DFT results

Crystal  Space group  System  Functional  Remark  Result
tetragonal hafnium silicate (HfSiO4)  No. 141  vacancy on the silicon sublattice, charge +1, spin 3/2, about Cs symmetry, nucleus: O with 1 O at 1.31 Å and 2 Hf at 2.21 to 2.84 Å, 6.54 Å from the atom with the most spin  PBEsol on HSE06 geometries  this charge is never the stable one; a lower, rearranged state exists; the state is in doubt; the ground state is unsure; the sign means little, as η is near 1  ¹⁷O quadrupole coupling constant -13.7 MHz
baddeleyite-type hafnia  -  vacancy–titanium complex (V_O–Ti_Hf), charge +1, spin 1/2, on the O site with 3 Hf at a mean 2.08 Å, about C1 symmetry, nucleus: O with 1 Ti at 1.96 Å and 2 Hf at 2.09 to 2.15 Å, 1.96 Å from the atom with the most spin  r2SCAN on HSE06 geometries  -  ¹⁷O quadrupole coupling constant -1.28 MHz; ∫(ρ↑ − ρ↓) dV over the atom's Voronoi cell -0.002 electrons
monoclinic IGZO (InGaZnO4)  No. 10  vacancy–tungsten complex (V_In–W_In), Ga and Zn ordered in rows, charge +2, spin 1, on the In site with 6 O at a mean 2.19 Å and the In site with 6 O at a mean 2.19 Å, about C2 symmetry, nucleus: O with 2 Ga at 1.87 to 2.20 Å and 2 Zn at 1.97 Å, 2.94 Å from the atom with the most spin, mean of 2 alike  DD-PBE0 on HSE06 geometries  the sign means little, as η is near 1  ¹⁷O quadrupole coupling constant 2.52 MHz
monoclinic ZrO2  P21/c  interstitial C, charge +1, spin 1/2, about C1 symmetry, nucleus: O with 1 C at 1.40 Å and 3 Zr at 2.19 to 2.41 Å, 1.4 Å from the atom with the most spin  r2SCAN on HSE06 geometries  this charge is never the stable one  ¹⁷O quadrupole coupling constant -6.91 MHz; ∫(ρ↑ − ρ↓) dV over the atom's Voronoi cell 0.091 electrons
alpha-quartz silica  -  beryllium replacing silicon, charge -1, spin 1/2, about C1 symmetry, nucleus: O with 2 Si at 1.61 to 1.63 Å, 4.8 Å from the atom with the most spin  r2SCAN on HSE06 geometries  -  ¹⁷O quadrupole coupling constant -5.30 MHz; ∫(ρ↑ − ρ↓) dV over the atom's Voronoi cell 0.027 electrons
rutile (titanium dioxide)  -  copper replacing titanium, charge -1, spin 1, about D2h symmetry, nucleus: O with 3 Ti at 1.95 to 1.99 Å, 4.51 Å from the atom with the most spin, mean of 2 alike  r2SCAN on HSE06 geometries  -  ¹⁷O quadrupole coupling constant 1.46 MHz; ∫(ρ↑ − ρ↓) dV over the atom's Voronoi cell 0.007 electrons
alpha-aluminum oxide  -  vacancy–silicon complex (V_Al–Si_Al), charge 0, spin 1, about C1 symmetry, nucleus: O with 3 Al at 1.77 to 1.85 Å, 3.11 Å from the atom with the most spin  PBEsol on HSE06 geometries  the sign means little, as η is near 1  ¹⁷O quadrupole coupling constant -0.43 MHz
β-gallium(III) oxide  -  vacancy on the gallium sublattice, charge +2, spin 3/2, on the Ga site with 4 O at a mean 1.84 Å, about C1 symmetry, nucleus: O with 2 Ga at 1.98 to 2.00 Å, with the most spin  r2SCAN on HSE06 geometries  a lower, rearranged state exists; the state is in doubt; the ground state is unsure  ¹⁷O quadrupole coupling constant -14.4 MHz; ∫(ρ↑ − ρ↓) dV over the atom's Voronoi cell 0.921 electrons
cubic yttria  No. 206  oxygen interstitial, charge -1, spin 1/2, about C1 symmetry, nucleus: O with 4 Y at 2.24 to 2.34 Å and 1 O at 2.29 Å, 2.29 Å from the atom with the most spin  r2SCAN on HSE06 geometries  this charge is never the stable one  ¹⁷O quadrupole coupling constant -3.93 MHz; ∫(ρ↑ − ρ↓) dV over the atom's Voronoi cell 0.274 electrons